Calculated properties

| crystal | case | method | remark | segregation energy E<sub>seg</sub> (zero: solute substituting in bulk HfO<sub>2</sub>, negative: bound) [eV] |
|---|---|---|---|---|
| Si substituting for Hf at the (-111) twin boundary in monoclinic HfO2 | substituting for Hf 0.6 Å from the boundary plane, charge 0, one solute atom per 1.32 nm² | DFT (r2SCAN) | not checked against measurements | -0.47 |